Simulation summary

| compound | symmetry | case | functional | remark | result |
|---|---|---|---|---|---|
| α-quartz GeO2 | - | substitutional boron on the germanium site, charge +1, spin 1, about C1 symmetry, nucleus: Ge with 4 O at 1.72 to 1.83 Å, 4.13 Å from the atom with the most spin | DD-PBE0 on HSE06 geometries | a lower, rearranged state exists | quadrupole coupling eQVzz/h of ⁷³Ge -44.2 MHz; net spin on the atom (in its Voronoi cell) -0.008 electrons |
| alpha-quartz SiO2 | P3221 | C on O's site next to Ge on Si's site, charge -1, spin 1/2, about C1 symmetry, nucleus: Ge with 3 O at 1.78 Å and 1 C at 1.82 Å, part of the defect, 1.82 Å from the atom with the most spin | HSE06 | - | quadrupole coupling eQVzz/h of ⁷³Ge 76.2 MHz; field-gradient asymmetry η 0.22; net spin on the atom (in its Voronoi cell) 0.034 electrons; net s spin on the atom (in its PAW sphere) -0.008 electrons; net p spin on the atom (in its PAW sphere) 0.004 electrons; net d spin on the atom (in its PAW sphere) 0.016 electrons |
| α-Al2O3 | - | pair made of a missing oxygen atom and substitutional germanium on the aluminum site, charge -2, spin 1/2, about C1 symmetry, nucleus: Ge with 2 O at 2.13 to 2.41 Å and 2 Al at 2.34 to 2.36 Å, part of the defect and with the most spin | r2SCAN on HSE06 geometries | the sign means little, as η is near 1 | quadrupole coupling eQVzz/h of ⁷³Ge 207 MHz |
| GaN | - | pair made of a missing gallium atom and substitutional germanium on the gallium site, charge +1, spin 3/2, about C1 symmetry, nucleus: Ge with 4 N at 1.81 to 1.90 Å, part of the defect, 5.13 Å from the atom with the most spin | PBEsol on HSE06 geometries | the ground state is unsure | quadrupole coupling eQVzz/h of ⁷³Ge 26.8 MHz; net spin on the atom (in its Voronoi cell) 0.000 electrons |
| beta-N4Si3 | - | substitutional germanium on the nitrogen site, charge +2, spin 1/2, on the N site with 3 Si at a mean 1.73 Å, about C1 symmetry, nucleus: Ge with 1 N at 2.07 Å and 3 Si at 2.23 to 2.35 Å, part of the defect and with the most spin | DD-PBE0 on HSE06 geometries | this charge is never the stable one | quadrupole coupling eQVzz/h of ⁷³Ge 169 MHz; net spin on the atom (in its Voronoi cell) 0.333 electrons |
| c-In2O3 | - | pair made of substitutional nitrogen on the oxygen site and substitutional germanium on the indium site, charge +3, spin 1/2, on the In site with 6 O at a mean 2.19 Å, about C1 symmetry, nucleus: Ge with 4 O at 1.84 to 1.93 Å and 1 N at 1.87 Å, part of the defect, 1.87 Å from the atom with the most spin | PBEsol on HSE06 geometries | - | quadrupole coupling eQVzz/h of ⁷³Ge -15.4 MHz; net spin on the atom (in its Voronoi cell) -0.001 electrons |
| 4H-CSi | P63mc | pair made of a missing carbon atom and substitutional germanium on the silicon site, 4H polytype, charge -1, spin 1/2, on the hexagonal site of C and the hexagonal site of Si, about C1 symmetry, nucleus: Ge with 3 C at 1.99 to 2.02 Å, part of the defect, 2.97 Å from the atom with the most spin | HSE06 | - | quadrupole coupling eQVzz/h of ⁷³Ge 43.3 MHz; field-gradient asymmetry η 0.29; net spin on the atom (in its Voronoi cell) 0.085 electrons; net s spin on the atom (in its PAW sphere) 0.019 electrons; net p spin on the atom (in its PAW sphere) 0.030 electrons; net d spin on the atom (in its PAW sphere) 0.004 electrons |
| ordered Hf0.5Zr0.5O2 | Pc | substitutional germanium on the hafnium site, polar orthorhombic phase, Hf and Zr in alternate (001) planes, charge +1, spin 1/2, about C1 symmetry, nucleus: Ge with 6 O at 1.89 to 1.98 Å, part of the defect, 1.89 Å from the atom with the most spin | PBEsol on HSE06 geometries | - | quadrupole coupling eQVzz/h of ⁷³Ge -14.2 MHz; net spin on the atom (in its Voronoi cell) -0.009 electrons |